Calculated properties

crystal & space group & system & method & remark & result \\
\hline
YCI & - & two-dimensional structure & GGA-PBE & - & work function 4.42 eV \\
BaSrTe2O6 & Pm & - & GGA-PBEsol & - & highest zone-centre vibration of the computed cell 728.4 cm⁻¹; shear modulus (Hill average) 18.20 GPa; Young's modulus (Hill average) 48.83 GPa; Poisson's ratio (Hill average) 0.342; longitudinal speed of sound in a polycrystal 3.688 km/s; transverse speed of sound in a polycrystal 1.808 km/s \\
TiRuAgAl & F-43m & (110) surface, 4.4 Å film & GGA-PBEsol & - & work function 4.37 eV \\
CdMnTe2 & Cm & Br substituting for Te (next to 1 Cd and 3 Mn), 1 in 16 & GGA-PBEsol & doubtful & net spin moment of the cell 0.025 μB; largest spin moment on one atom 4.065 μB \\
tantalum digermanide (TaGe2) & Fddd & (001) facet, 8.9 Å film & GGA-PBEsol & - & density of states within about 0.2 eV of the Fermi level 0.835 states/eV per atom \\
SnGeSeTe & R3m & - & MACE-MPA-0 (machine-learned potential) & - & volume 28.6 Å³ per atom \\
InAl2Sb3 & I-4m2 & neutral In vacancy, 30-atom cell & GGA-PBEsol & - & mean outward shift of the defect site's first shell of neighbours -0.467 Å; largest shift of a host atom 0.496 Å \\
Pd4SeS7 & R3 & - & GGA-PBE & doubtful: the average over energy may be far from the value at the Fermi level itself, and can even change the other way & density of states within about 0.4 eV of the Fermi level 0.564 states/eV per atom \\
H2Al2S3O & - & sheet & GGA-PBEsol & - & mean in-plane Young's modulus of the sheet 57.76 N/m \\
SnWO5 & Pmc21 & - & r²SCAN & - & hole mass (harmonic mean over directions) 4.736 m_e \\
RbInTe2(101) & I4/mcm & 8.5 Å film & r²SCAN & - & electron affinity 3.12 eV \\
PtNiSiGe(001) & P21 & 14.1 Å film & PET-OMat-S (machine-learned potential) & - & surface energy 0.95 J/m² \\